Computed values

formula	space group	system	theory	lattice constant a [Å]	lattice constant b [Å]	lattice constant c [Å]	density [g/cm³]	mean distance to the nearest neighbour [Å]	shortest distance from Ta to its first shell of neighbours [Å]
TiTa₂Si₆	C222	uniaxial strain ε = +0.8% along [100]	PBEsol	4.766	8.209	6.548	7.497	2.555	2.603